Formula  Symmetry  Case  Method  Computed minimum direct band gap [eV]  experimental value
tetragonal AuHg2AlS4  I-42m  -  r2SCAN  0.295  -
cubic LiTaRuSi  F-43m  -  HSE06  2.274  -
orthorhombic MgZn4S3Te2  Imm2  +1% axial strain in the [100] direction  HSE06  2.156  -
SnSiO4  Cmmm  +1% uniaxial strain along [001]  HSE06  4.057  -
tetragonal Sr2GaO3H  I4mm  -  DD-r²SCANH  5.869  -
orthorhombic K3RbCl4  Cmmm  -  HSE06  6.421  -
monoclinic monocalcium aluminate  P2_1/m  -  LDA  5.069  -
tetragonal germanium diselenide  P4_12_12  -  PBEsol0  3.076  GeSe2 (P21/c): band gap = 2.5 eV (crystalline)
tetragonal Ca3BN3  P4/mmm  -  r²SCAN0  2.289  -
rhombohedral SbP3  R3  -  HSE06  1.470  -
cubic Mg6SnO8  Fm-3m  -  DD-RSH-CAM  7.550  -
tetragonal aluminium niobate  I-4m2  -  optB86b-vdW  1.691  -